Computed values

Compound  Case  Functional  Remark  Core-level Cl 2p3/2 binding energy (from the valence band maximum of Si, calibrated to one measured line) [eV]
SiO2 on (001) silicon (model 2)  added Cl atom (bonded to 1 Si at 2.10 Å; 0.7 Å into the amorphous SiO2 from the interface) at a regular Si-Si bond with added H and Cl (charge 0; 1.0 Å into the Si from the interface) in a stack  r2SCAN ΔSCF on HSE06 geometries  atoms' shifts narrowly missed their lab check; one small model of the interface  199.08